Formula; Symmetry; System; Method; Remark; Highest phonon wavenumber at q = 0 (without LO–TO splitting) [cm⁻¹]; measured
beryllium magnesium oxide (Be3MgO4); I-42m; -; MACE-MPA-0 (machine-learned potential); without LO-TO splitting; 762; -
LaNi3B4O12; R32; -; SevenNet-0 (machine-learned potential); without LO-TO splitting; 1137; -
Cu2NF; P-4m2; -; SevenNet-l3i5 (machine-learned potential); without LO-TO splitting; 539; -
ScPbSe2I; I-4m2; -; MACE-MPA-0 (machine-learned potential); without LO-TO splitting; 212; -
Fe2Pt3Pd3 intermetallic; P4mm; -; EAM (force field); without LO-TO splitting; 224; -
Bi4S3Te3; Immm; -; MACE-MPA-0 (machine-learned potential); without LO-TO splitting; 202; -
AuCu I; -; -0.5% isotropic strain within the (001) plane; PET-OMat-S (machine-learned potential); without LO-TO splitting; 188; -
gold scandium selenide (AuScSe2); P3m1; -; DFT (PBEsol); without LO-TO splitting; 274; -
CoNi2Al intermetallic; R-3m; -; EAM (force field); "doubtful: it relaxed to a cell whose proportions differ from the given one's by over 8%; without LO-TO splitting"; 310; -
ordered Si0.5Sn0.5; Pmma; ε_biax = -2.4% in the (001) plane, all other strains zero; DFT (PBEsol); without LO-TO splitting; 446; -
TiSiC2; P63mc; ε_biax = +3% in the (0001) plane, all other strains zero; PET-MAD-S 1.6 (machine-learned potential); without LO-TO splitting; 801; -
rutile SnO2; P42/mnm; ε_biax = +1.6% in the (001) plane, all other strains zero; DFT-LDA; without LO-TO splitting; 711; unstrained SnO2 (rutile, P42/mnm): highest zone-centre phonon 782 cm⁻¹ (single crystal, B2g)